First-principles data

Task: estimate the PBEsol result for CuAg5Sn2Sb2 (space group Pm).
Answer: bulk elastic modulus 86 GPa

Task: estimate the PBEsol result for rhombohedral F6 Pd1 Ru1 (space group R-3, No. 148).
Answer: bulk elastic modulus 36 GPa

Task: estimate the PBEsol result for tetragonal Ga1 Hf1 Sc2 (space group P4/mmm, No. 123).
Answer: bulk elastic modulus 85 GPa

Task: estimate the PET-OMat-S (machine-learned potential) result for CaCoPdGe2 (space group I-4m2).
Answer: bulk elastic modulus 83 GPa

Task: estimate the PET-OMAD-S (machine-learned potential) result for orthorhombic Ga1 In4 Se1 Te4 (space group Imm2, No. 44).
Answer: bulk elastic modulus 46 GPa

Q: What does PET-OMat-S (machine-learned potential) give for tetragonal Co1 Ni2 Pt1 (space group I4/mmm, No. 139)?
A: The bulk elastic modulus is 178 GPa.

Task: estimate the PET-OMat-S (machine-learned potential) result for Co8Li3ZnGe4 (space group I4/mmm).
Answer: bulk elastic modulus 115 GPa

Q: What does MACE-MPA-0 (machine-learned potential) give for tetragonal Cd5 Pd4 (space group I4/mmm, No. 139)?
A: The bulk elastic modulus is 87 GPa.